DFT results

PBEsol predicts that LaEuPo2 [P4/mmm] (+2.25% shear deformation between [001] and [100]) has a softest optical mode frequency at q = 0 (negative if unstable) of 37.03 cm^-1.

r2SCAN predicts that SnTiSiGeO7 [P1] has a softest optical mode frequency at q = 0 (negative if unstable) of 94.15 cm^-1.

r2SCAN predicts that Tl3NbSe4 [I-43m] has a calculated E_g^dir of 2.317 eV.

r2SCAN gives B2SiGe3P2 [C2] a directionally averaged hole effective mass (harmonic mean) of 0.232 m_e, a highest phonon frequency at q = 0 for the cell used in the calculation of 729.8 cm^-1 and a mixing energy relative to BSi2P and BGe2P in the I-42d structure of 1.237 meV atom⁻¹.

r2SCAN gives HgCd4Se2Te3 [R3m] a volume of 32.7 A^3/atom.

PET-OMAD-S+D3(BJ) (machine-learned potential) predicts that CaCl2-type PtO2 has a softest optical mode frequency at q = 0 (negative if unstable) of 180.6 cm^-1.

r2SCAN predicts that MgMoN2 [P63/mmc] (+6.75% shear deformation between [0001] and [11-20]) has a softest optical mode frequency at q = 0 (negative if unstable) of 115.8 cm^-1, a mean high-frequency relative permittivity of 11.24 and a static refractive index n(0) averaged over directions of 3.353.

HSE06 predicts that Cd3Zn3SeTe5 [P3m1] (uniaxial strain ∥ [0001]: +3%, transverse dimensions constant) has a calculated bandgap of 1.04 eV.